crystal & space group & case & theory & remark & result \\
\hline
YAu2Cd & Fm-3m & - & r2SCAN+SOC & - & density of states within about 0.2 eV of the Fermi level 0.461 states/eV per atom \\
Tl2Pb2S3 & C2/m & +2% biaxial strain in the (001) plane, other dimensions held & r2SCAN+rVV10 & without LO-TO splitting & top optical phonon 248 cm-1 \\
SnSi3 & Pmmn & -1.5% biaxial strain in the (010) plane & PET-OMat-S (machine-learned potential) & - & energy relative to the unstrained cell 5.186 meV/atom; mean in-plane stress, positive in tension -2.346 GPa \\
ordered CaSn0.5Ge0.5Se2 & P2/m & -2.25% biaxial strain in the (001) plane & DFT (r2SCAN) & - & longest distance from Ca to its first shell of neighbours 2.978 Å; strain normal to the (001) plane 1.933 % \\
ordered Cd0.5Hg0.25Zn0.25Te & Cm & - & hybrid DFT (HSE06) & - & computed smallest direct gap 1.127 eV \\
ordered SnYCuAs1.5P0.5 & Cm & - & hybrid DFT (HSE06) & - & volume 22.9 Å³/atom \\
CaLaAsTe & R3m & - & DFT (LDA) & - & lowest optical phonon at the zone centre (negative if imaginary) 97.40 cm⁻¹ \\
HfNbPtS6 & P3m1 & - & rVV10 & - & energy of formation -1.08 eV/atom \\
InAl2BN4 & P-42m & - & DFT (r2SCAN) & without LO-TO splitting & top optical phonon 760 cm-1 \\
Ti4SnGeAs2Te4 & I-42m & - & r2SCAN+rVV10 & - & volume 20.3 Å³/atom \\
hexagonal BaBr2 & P-62m & -1.5% uniaxial strain along [1-100] & DFT (r2SCAN) & - & computed smallest direct gap 4.375 eV \\
Y2Fe2Ga & Immm & on the lattice of Y2Ru2Ga & DFT-PBEsol & - & density of states within about 0.2 eV of the Fermi level 1.063 states/eV per atom; spin polarisation near the Fermi level -24.72 %; largest spin moment on one atom 1.310 μB \\
2H-SiC & P63mc & +4.5% shear strain between [11-20] and [1-100] & EDIP (force field) & - & energy relative to the unstrained cell 9.976 meV/atom; shear stress 6.745 GPa \\
Li2ZnGeTe2Se2 & P1 & - & DFT (r2SCAN) & without LO-TO splitting & top optical phonon 357 cm-1 \\
ordered In2Se0.5S2.5 & Cm & - & r2SCAN+D3(BJ) & - & mean distance from S to its 3 nearest neighbours 2.576 Å; mean distance from Se to its 3 nearest neighbours 2.619 Å \\
La2ZnO4 & I4/mmm & - & BEEF-vdW & - & bulk modulus 118 GPa \\
TlIn3H4Se4 & P1 & - & rVV10 & without LO-TO splitting & top optical phonon 4251 cm-1 \\
ordered Mg0.25Hg0.75S0.5Te0.5 & Pm & +1.6% biaxial strain in the (001) plane & SG4 & - & energy relative to the unstrained cell 2.653 meV/atom; mean in-plane stress, positive in tension 0.922 GPa \\
MgLu2IrO6 & R-3 & - & DFT-PBEsol & - & bulk modulus 121 GPa \\
MnCoPtAu & Pmmm & - & PET-OMat-S (machine-learned potential) & not the ground state & energy of formation -0.10 eV/atom \\
ordered Mg0.75Zn0.25S & P-43m & - & DFT (LDA) & - & static permittivity 7.2 \\
Sc3Hf2ZrRu6 & Immm & - & vdW-DF2 & - & energy of formation -0.78 eV/atom \\
WRu3N4 & P3m1 & - & MS0 & - & density of states within about 0.2 eV of the Fermi level 0.491 states/eV per atom \\
MgLaAg2 & R-3m & - & hybrid DFT (HSE06) & - & density of states within about 0.2 eV of the Fermi level 0.708 states/eV per atom; mean Fermi velocity 5.668 10⁵ m/s \\